r2SCAN on r2SCAN+rVV10 geometries predicts that a surface W atom (bonded to 2 O and 10 W, and to Cl of the adsorbate; 1.1 Å below the adsorbate-free surface's top heavy atom) beside reacted SiMe3Cl (split into C3H9Si (on O) and Cl (on W)) on (110) surface of tungsten with a 2×1 superstructure of oxygen in threefold hollows at half-monolayer coverage (surface concentration Γ = 0.88 nm⁻²) (remark: other products may be lower) has a W Bader charge (ground state) of 0.74 e and a Bader atomic charge q(W) in the core-hole final state, hole charge counted of 0.20 e.